| formula | symmetry | system | method | remark | result |
|---|---|---|---|---|---|
| a free-standing (100) film of 6 cation layers cut from monoclinic (P21/c) Hf0.5Zr0.5O2 | - | Hf and Zr in alternate planes, with 3 H2O taken up on each face per 27 Å² cell | HSE06 on r²SCAN+rVV10 geometries | not checked against measurements; some molecules are loosely bound and turn easily; sensitive to the arrangement of H | absolute vacuum-level difference between the two surfaces 0.02 eV; IE shift vs. bare film (from bulk E_v, avg. of both faces) -1.27 eV |
| B3-type GaN with Gd at 41.7% cation-site occupancy | - | zero stress, one Ga28Gd20N48 special quasirandom structure (SQS) | HSE06 on r²SCAN+rVV10 geometries | this method missed its lab check; 4f levels left out | theoretical bandgap energy (counting any defect levels) 2.55 eV |
| gas-phase abstraction Pt(MeCp)(CH3)3 + CH3 → Pt(cyclo[C(CH2)CHCHCHCH])(CH3)3 + CH4 | - | - | transition-state theory with Eckart tunneling on r²SCAN-D4//ωB97X-D3(BJ) | not checked against measurements | common logarithm of the high-pressure limiting rate coefficient in cm³ molecule⁻¹ s⁻¹ at 100 °C -16.0; common logarithm of the high-pressure limiting rate coefficient in cm³ molecule⁻¹ s⁻¹ at 200 °C -15.5; common logarithm of the high-pressure limiting rate coefficient in cm³ molecule⁻¹ s⁻¹ at 300 °C -15.1; common logarithm of the high-pressure limiting rate coefficient in cm³ molecule⁻¹ s⁻¹ at 400 °C -14.8 |
| gas-phase reaction SiH3(StBu) → SiH2 + tBuSH | - | - | CCSD(T)//PBE0-D3(BJ) | not checked against measurements | reaction enthalpy at 298 K 272.0 kJ/mol |
| Y-substituted wurtzite Al0.83Sc0.17N (16.7% cation-site substitution) | - | zero stress, one Al32Sc8Y8N48 special quasirandom structure (SQS) | r²SCAN | the same calculation in HSE06 missed its lab check | theoretical bandgap energy (counting any defect levels) 3.49 eV |
| bare Ru(0001) | - | surface Ru atom (bonded to 9 Ru, and to Al of the adsorbate; level with the adsorbate-free surface's top heavy atom) beside the adsorbed product of the step AlMe3 → AlMe2* + Me*, coverage 0.99 per nm² | r²SCAN+rVV10 | the product may have lower forms | shortest Ru–Ru bond length 2.57 Å; longest Ru–Ru bond length 2.86 Å; d(Ru–Al_ads) 2.48 Å |
| copper (Cu) | Fm-3m | pair of substitutional Mo and Cl atoms on the Cu sublattice, supercell size 108 sites, actual separation 4.92 Å, lattice-site separation 5.05 Å, 1 shared neighboring host atom | RPBE on rescaled r²SCAN geometries | the same calculation in r2SCAN missed its lab check on indium's pairs in Cu and Ag | binding energy (positive for attraction) 0.097 eV |
| an N dangling bond (backed by two Si) near the interface of nitrided SiO2 on Si(001) | - | 1.9 Å into the amorphous SiO2 from interface 2, total charge 0, reaction: N• + H2 → N-H + H | LC-ωPBE | one path at one site in one model; the released atom ends up bonded, not free; not checked against measurements | saddle-point energy relative to the neutral dangling bond and H2 at infinite separation 0.67 eV; ΔE(∞), reactants and products each at infinite separation -0.72 eV |